DFT results

Q: What does PBEsol on HSE06 geometries give for a pair made of a Ti-on-Hf substitution and an Al-on-Hf substitution in ferroelectric orthorhombic hafnium(IV) oxide (charge 0, spin 1/2, about C1 symmetry, nucleus: Hf with 7 O at 2.06 to 2.32 Å, 3.54 Å from the atom with the most spin) (remark: a lower, rearranged state exists; the electron may be partly the host's own; the isotropic part lacks core polarization)?
A: The A_iso(¹⁷⁷Hf) is -4.90 MHz and the ¹⁷⁷Hf dipolar HFC A_dip (A∥ = A_iso + 2A_dip) is 0.34 MHz.